TASK predicts that the (101) surface of Sr2Pd in I4/mcm (7.6 Å film) (remark: doubtful: the cell's symmetry or starting geometry may have kept it from a lower structure) has a density of states within about 0.2 eV of the Fermi level of 0.563 states/eV per atom. HISS predicts that a (311)-oriented surface of L12 ScRh3 (3.5-Å-thick slab) has a density of states within about 0.2 eV of the Fermi level of 0.391 states/eV per atom. N12 predicts that a (110)-oriented surface of Pt3Pd2 in I4/mmm (7.8-Å-thick slab) has a density of states within about 0.2 eV of the Fermi level of 1.804 states/eV per atom. BEEF-vdW predicts that a (11-20)-oriented surface of CaIrGaAl in R3m (4.3-Å-thick slab) has a density of states within about 0.2 eV of the Fermi level of 0.563 states/eV per atom. r2SCAN meta-GGA predicts that diiron silicide in P4/mmm has a density of states within about 0.2 eV of the Fermi level of 0.488 states/eV per atom, a spin polarisation near the Fermi level of -45.49 % and a largest spin moment on one atom of 2.785 μB. DFT-LDA gives a (111) film of AuGa2 (around 10 Å in thickness) a density of states within about 0.2 eV of the Fermi level of 0.421 states/eV per atom. GGA-PBEsol predicts that a (110) film of TiNb (about 10 Å thick, with Al for the outermost Nb) has a density of states within about 0.2 eV of the Fermi level of 1.278 states/eV per atom. GGA-PBEsol gives a (010)-oriented surface of V5Ru6Si in Cmmm (12.7-Å-thick slab) a density of states within about 0.2 eV of the Fermi level of 1.038 states/eV per atom. mBEEF gives a (110)-oriented surface of MgHfCuZn in F-43m (9.0-Å-thick slab) a density of states within about 0.2 eV of the Fermi level of 0.522 states/eV per atom. r2SCAN+rVV10 predicts that CsMnVCl6 in P312 (remark: doubtful: the run may have ended in a false, metastable or unconverged electronic or spin state) has a density of states within about 0.2 eV of the Fermi level of 0.629 states/eV per atom and a spin polarisation near the Fermi level of 100 %. HSE12s gives a (100)-oriented surface of Zr3SiO in Cmcm (7.0-Å-thick slab) a density of states within about 0.2 eV of the Fermi level of 0.556 states/eV per atom. GGA-PBEsol predicts that a (10-10) film of Cu2Al (parent-cubic {211} orientation, with a thickness of about 11 Å) has a density of states within about 0.2 eV of the Fermi level of 0.337 states/eV per atom. GGA-PBEsol gives a (11-20)-oriented surface of Hf3ZrBi2As2 in P3m1 (5.9-Å-thick slab) a density of states within about 0.2 eV of the Fermi level of 0.456 states/eV per atom. HSE06 hybrid DFT predicts that a (100)-oriented surface of LaPd5Ag2 in I4/mmm (10.4-Å-thick slab) (remark: doubtful) has a density of states within about 0.2 eV of the Fermi level of 0.195 states/eV per atom. r2SCAN meta-GGA predicts that a (100)-oriented surface of VW2GeSi5 in Fmm2 (6.8-Å-thick slab) has a density of states within about 0.2 eV of the Fermi level of 0.349 states/eV per atom, a spin polarisation near the Fermi level of -35.88 % and a largest spin moment on one atom of 1.855 μB. AM05 gives a (11-20)-oriented surface of TaTi2SiC4 in P3m1 (6.5-Å-thick slab) a density of states within about 0.2 eV of the Fermi level of 0.273 states/eV per atom. HSE06 hybrid DFT gives CoPt2Al4 in R-3m a density of states within about 0.2 eV of the Fermi level of 0.124 states/eV per atom. HSE06 hybrid DFT predicts that the (001) surface of SrCuSn2 in Cmcm (9.0 Å film) has a density of states within about 0.2 eV of the Fermi level of 0.368 states/eV per atom. HSE03 gives Mn2TiS4 in C2/m a density of states within about 0.2 eV of the Fermi level of 0.290 states/eV per atom, a spin polarisation near the Fermi level of 56.73 % and a largest spin moment on one atom of 3.863 μB. HSE06 hybrid DFT gives a (11-20)-oriented surface of Ti4SnC2P in P-6m2 (6.3-Å-thick slab) a density of states within about 0.2 eV of the Fermi level of 0.455 states/eV per atom. r2SCAN meta-GGA gives the (101) surface of Zr5Ti4Ir4 in I4/m (11.9 Å film) a density of states within about 0.2 eV of the Fermi level of 1.008 states/eV per atom. GGA-PBEsol gives a (001)-oriented surface of NiSbTe in P213 (9.4-Å-thick slab) a density of states within about 0.2 eV of the Fermi level of 0.448 states/eV per atom. HISS predicts that the (10-10) surface of Ti2CoGa3 in P63/mmc (4.3 Å film) has a density of states within about 0.2 eV of the Fermi level of 0.382 states/eV per atom, a spin polarisation near the Fermi level of 11.51 % and a largest spin moment on one atom of 1.793 μB. HSE06 hybrid DFT predicts that a (11-20)-oriented surface of MgHf4InN2 in P-6m2 (4.8-Å-thick slab) has a density of states within about 0.2 eV of the Fermi level of 0.595 states/eV per atom.